Within r²SCAN+rVV10, YBO3 (space group No. 62) is found to have a calculated density of 4.13 g/cm³, an energy above the convex hull of competing phases of 54 meV atom⁻¹ and a crystal binding energy relative to isolated atoms of 7.21 eV per atom.
Ge2SiSe6 (space group C2/c) was studied in r²SCAN+rVV10, where its calculated density equals 4.48 g/cm³, its energy above the convex hull of competing phases equals 51 meV atom⁻¹ and its crystal binding energy relative to isolated atoms equals 3.56 eV per atom.
Within r²SCAN+rVV10, La2Zr2O7 (space group Fd-3m) is found to have a calculated density of 6.06 g/cm³, an energy above the convex hull of competing phases of -58 meV atom⁻¹ and a crystal binding energy relative to isolated atoms of 7.50 eV per atom. When La2Zr2O7 (Fd-3m) is measured, the density is 6.0941 g/cm³ (pyrochlore, ceramic, theoretical density from XRD cell, X-ray lattice parameter).
CsSmS2 (space group No. 166) was studied in r²SCAN+rVV10, where its calculated density equals 4.82 g/cm³ and its energy above the convex hull of competing phases equals -153 meV atom⁻¹.
Nb3Ga2 (space group No. 127) (no spin) was studied in r²SCAN, where its calculated density equals 8.30 g/cm³, its crystal binding energy relative to isolated atoms equals 5.44 eV per atom and its density of states at the Fermi energy equals 0.367 per eV per atom.
Within r²SCAN, BaLaAuS3 (space group No. 63) is found to have a calculated density of 6.04 g/cm³, an energy above the convex hull of competing phases of 41 meV atom⁻¹ and a crystal binding energy relative to isolated atoms of 4.91 eV per atom.
Within r²SCAN, Zr5Bi (space group C2/m) is found to have a calculated density of 7.87 g/cm³, a crystal binding energy relative to isolated atoms of 5.24 eV per atom and a density of states at the Fermi energy of 1.244 per eV per atom.
Within r²SCAN, Ba2TiO4 (space group I4/mmm) is found to have a calculated density of 5.99 g/cm³, an energy above the convex hull of competing phases of 15 meV atom⁻¹ and a crystal binding energy relative to isolated atoms of 6.15 eV per atom. Experimentally, Ba2TiO4 (P21/c) has a density of 5.3 g/cm³ (pycnometric).